detailed balance with unit sticking on r²SCAN+rVV10//rev-vdW-DF2 gives cyclic CH(CH3)CH2CH2CH2CH2CH2 adsorbed on the Mo(110) surface (remark: the same calculation in rev-vdW-DF2 missed its lab check on binding energies) a log10 k_des(200 °C) in s⁻¹ of 6.9, a log10 k_des(300 °C) in s⁻¹ of 8.5 and a log10 k_des(400 °C) in s⁻¹ of 9.6.
detailed balance with unit sticking on rev-vdW-DF2 gives cyclic C(CH2CH3)CH2CH2CH2CH adsorbed on the Ru(10-11) surface (remark: this method missed its lab check on binding energies) a log10 k_des(200 °C) in s⁻¹ of -0.4, a log10 k_des(300 °C) in s⁻¹ of 2.8 and a log10 k_des(400 °C) in s⁻¹ of 5.1.